Simulation summary

the gas-phase ligand exchange TiI4 + Zn(C2H5)2 → Ti(C2H5)I3 + Zn(C2H5)I / PBE0-D3(BJ)//ωB97X-D3(BJ) (remark: not checked against measurements) / 298 K reaction enthalpy -37.4 kJ/mol